[DFT (r2SCAN)] Ca7N2Sb3 in I4/mmm: intermediate-to-maximum principal plasma frequency ratio = 1, solar absorptance αs (flat surface) = 74 %, visible light transmittance of a film 10 nm thick = 82 %, localised surface plasmon Q factor (−ε1/ε2) for 633 nm light = 0.00, power reflection coefficient at 633 nm = 18 %, absolute reflectance anisotropy between polarizations at 633 nm = 1 points
[DFT (r2SCAN)] CuCrVS4 in Imma: intermediate-to-maximum principal plasma frequency ratio = 0.89, solar absorptance αs (flat surface) = 66 %, visible light transmittance of a film 10 nm thick = 49 %, localised surface plasmon Q factor (−ε1/ε2) for 633 nm light = 0.00, power reflection coefficient at 633 nm = 29 %, absolute reflectance anisotropy between polarizations at 633 nm = 1 points
[DFT (r2SCAN)] FeHf9Mo4 in P6_3/mmc: intermediate-to-maximum principal plasma frequency ratio = 0.69, solar absorptance αs (flat surface) = 39 %, visible light transmittance of a film 200 nm thick = 0.00 %, localised surface plasmon Q factor (−ε1/ε2) for 555 nm light = 0.05, power reflection coefficient at 555 nm = 57 %, absolute reflectance anisotropy between polarizations at 555 nm = 5 points
[DFT (r2SCAN)] Co3Fe2Si in Cmmm: intermediate-to-maximum principal plasma frequency ratio = 0.99, solar absorptance αs (flat surface) = 43 %, visible light transmittance of a film 10 nm thick = 22 %, localised surface plasmon Q factor (−ε1/ε2) for 633 nm light = 0.00, power reflection coefficient at 633 nm = 52 %, absolute reflectance anisotropy between polarizations at 633 nm = 4 points
[DFT (r2SCAN)] PdPrSb in P6_3/mmc: intermediate-to-maximum principal plasma frequency ratio = 1, solar absorptance αs (flat surface) = 52 %, visible light transmittance of a film 200 nm thick = 0.00 %, localised surface plasmon Q factor (−ε1/ε2) for 555 nm light = 0.00, power reflection coefficient at 555 nm = 45 %, absolute reflectance anisotropy between polarizations at 555 nm = 4 points
[DFT (r2SCAN)] Nb5O9Sr2 in P4/mmm: intermediate-to-maximum principal plasma frequency ratio = 1, solar absorptance αs (flat surface) = 61 %, visible light transmittance of a film 10 nm thick = 50 %, localised surface plasmon Q factor (−ε1/ε2) for 633 nm light = 0.00, power reflection coefficient at 633 nm = 32 %, absolute reflectance anisotropy between polarizations at 633 nm = 13 points
[DFT (r2SCAN)] NNi2W3 in P4_132: intermediate-to-maximum principal plasma frequency ratio = 1, solar absorptance αs (flat surface) = 39 %, visible light transmittance of a film 200 nm thick = 0.00 %, localised surface plasmon Q factor (−ε1/ε2) for 555 nm light = 0.00, power reflection coefficient at 555 nm = 59 %, absolute reflectance anisotropy between polarizations at 555 nm = 0 points
[DFT (r2SCAN)] BaPd2Sn in Pmmn: intermediate-to-maximum principal plasma frequency ratio = 0.87, solar absorptance αs (flat surface) = 43 %, visible light transmittance of a film 200 nm thick = 0.00 %, localised surface plasmon Q factor (−ε1/ε2) for 555 nm light = 0.36, power reflection coefficient at 555 nm = 54 %, absolute reflectance anisotropy between polarizations at 555 nm = 14 points
[r²SCAN+rVV10] Rh4Ru5 in R-3m: intermediate-to-maximum principal plasma frequency ratio = 1, solar absorptance αs (flat surface) = 22 %, visible light transmittance of a film 10 nm thick = 7 %, localised surface plasmon Q factor (−ε1/ε2) for 1550 nm light = 0.96, power reflection coefficient at 1550 nm = 88 %, absolute reflectance anisotropy between polarizations at 1550 nm = 1 points
[DFT (r2SCAN)] CoLaSb2 in P4/nmm: intermediate-to-maximum principal plasma frequency ratio = 0.98, solar absorptance αs (flat surface) = 45 %, visible light transmittance of a film 200 nm thick = 0.00 %, localised surface plasmon Q factor (−ε1/ε2) for 555 nm light = 0.00, power reflection coefficient at 555 nm = 45 %, absolute reflectance anisotropy between polarizations at 555 nm = 9 points
[DFT (r2SCAN)] CrTiVTe4 in Cm (remark: only rough, in a semimetal): intermediate-to-maximum principal plasma frequency ratio = 0.94
[r²SCAN+rVV10] Sn3Zr5 in P6_3/mcm: intermediate-to-maximum principal plasma frequency ratio = 0.68, solar absorptance αs (flat surface) = 48 %, visible light transmittance of a film 10 nm thick = 23 %, localised surface plasmon Q factor (−ε1/ε2) for 1550 nm light = 0.00, power reflection coefficient at 1550 nm = 62 %, absolute reflectance anisotropy between polarizations at 1550 nm = 16 points